According to r2SCAN on HSE06 geometries, a P–As defect pair (PSi–AsSi) in α-quartz SiO₂ in #154 (charge +1, spin 1/2, about C1 symmetry, nucleus: Si with 4 O at 1.60 to 1.64 Å, 3.19 Å from the atom with the most spin) (remark: this charge is never the stable one; the isotropic part lacks core polarization) has a ²⁹Si isotropic hf coupling (Axx + Ayy + Azz)/3 of -25.8 MHz and an axial spin-dipolar term b of the ²⁹Si A-tensor (A∥ = a_iso + 2b) of -1.86 MHz.

At the r2SCAN+rVV10 level, the ligand transfer O* + COF2 → O-COF* + F*, which hands F to a top Hf atom (originally bonded to 6 O) on bare monoclinic HfO2(-111) (1.31 nm² cell) shows a ZPE correction to the adsorption energy before reaction of 0.04 eV and a ΔE_ZPE for the reaction, from isolated reactants to product of 0.07 eV.

According to r2SCAN meta-GGA, a Zn atom (bonded to 4 O; 2.98 Å from the defect) at interstitial H (charge -1; as a hydroxyl; nearest metals Ga at 2.5 Å, Ga at 2.5 Å, Zn at 2.6 Å, Zn at 3.0 Å and In at 3.3 Å) in InGaZnO₄ in the amorphous state (remark: not checked against measurements; a learned potential made the glass; it may ionize in a larger cell; metals trap two of the electrons, and in HSE06 such forms are almost never as stable as charge +1; includes a lasting rearrangement of the glass; without the cell's charged background, about 0.2 eV higher per unit of positive charge; with the core hole its sign may differ) has a ΔEB(Zn 1s, initial state) with respect to the pristine-film Zn average of -0.19 eV and a Zn 1s binding energy shift in the initial-state approximation, relative to the same atom without the defect of -0.32 eV.

According to DFT-LDA, polar orthorhombic (Pca21) HfO2 with Lu on 12.5% of the cation sites and Ta on 12.5% of the cation sites (stress-free, one quasi-random Hf24Lu4Ta4O64 cell, uniform polarization reversal through the tetragonal structure) (remark: the same calculation in r2SCAN+rVV10 missed its lab check; real films switch at far lower fields) has an intrinsic Ec from the steepest slope of the path (forward) of 16.1 MV/cm and an ideal coercive field from the steepest point of the switching energy profile, backward of 17.1 MV/cm.

At the r2SCAN+rVV10 level, rutile TiO2 with 1 S for O in 8 formula units (stress-free, space group Cm, the ideal rutile cell's axes a ≤ b) (remark: this method missed its lab check; the cell is polar, so this may be a frozen ferroelectric's response; undoped rutile TiO2 comes out much too soft) shows a soft-mode frequency ωs in the a direction of 92 1/cm, a soft-mode frequency along the b axis of 76 1/cm, a soft-mode frequency along the c axis of 118 1/cm, a relative weight of the soft mode in the phonon part of the permittivity (E ∥ a) of 0.21, a soft-mode fraction of the ionic dielectric constant along b of 0.11 and a soft-mode fraction of the ionic dielectric constant along c of 0.14.

According to rev-vdW-DF2, the SiF adlayer on the Si-terminated NiSi₂(111) surface (1.15 nm² cell) (remark: the surface itself rearranges) has a work function at an adsorbate density of 11.3 nm⁻² of 6.65 eV and a Δq_Bader per adsorbate (mean, negative for electron gain) at 11.3 nm⁻² of 0.08 e.

At the ωB97M-V/SMD//B3LYP-D4 level, the first intermediate in the aqueous cleavage of the Si-N bond of Si(OSiH3)2(NH2)-NHSiH3 (a cluster model of silicon oxynitride) by H3PO4 (3 further explicit waters, etchant at 1 mol/L, associative path; at this point: adduct) shows a Si-N WBO (bond to leaving group) of 0.80, a central Si atomic charge (IAO) of 1.80 e and an intrinsic atomic orbital (IAO) charge of the departing nitrogen of -1.17 e.

At the r2SCAN-D4//PBE0-D3(BJ) level, the gas-phase reaction Sr(NEt2)2 → Sr(NHEt)(NEt2) + C2H4 (remark: not checked against measurements) shows a heat of reaction at 298 K (ΔH, negative if exothermic) of 90.5 kJ mol⁻¹.